Simulation summary

A neutral Be vacancy (14-fold site) in Be12Nb [I4/mmm] (52-atom cell, Nb-rich) was studied in r2SCAN, where its defect formation energy equals 1.6 eV.
A neutral Ir-on-Ge antisite in CuIrGeS4 [Imma] (28-atom cell, from the pure elements) was studied in HSE06 (remark: doubtful: it includes the strain energy of another functional's geometry), where its defect formation energy equals 0.2 eV.